gas-phase dissociative ionization e⁻ + Hf(NH2)(NMe2)2 → Hf(NMe2)2 + NH2⁺ + 2 e⁻ by PBE0-D3(BJ)//ωB97X-D3(BJ) (remark: not checked against measurements) -> thermochemical reaction threshold ΔE(0 K) 15.42 eV
gas-phase dissociative electron attachment e⁻ + MoOCl(OiPr) → MoO(OiPr) + Cl⁻ by B2GP-PLYP-D3(BJ)//ωB97X-D3(BJ) (remark: not checked against measurements) -> thermochemical reaction threshold ΔE(0 K) 0.88 eV
the gas-phase ion-pair formation e⁻ + TiCpMe2 → TiCpMe⁺ + CH3⁻ + e⁻ by B2GP-PLYP-D3(BJ)//ωB97X-D3(BJ) (remark: not checked against measurements) -> thermochemical reaction threshold ΔE(0 K) 8.72 eV
the gas-phase ion-pair formation e⁻ + CoCp(C2H4)2 → Co(C2H4)2⁺ + Cp⁻ + e⁻ by ωB97M-V//ωB97X-D3(BJ) (remark: not checked against measurements) -> thermochemical reaction threshold ΔE(0 K) 6.80 eV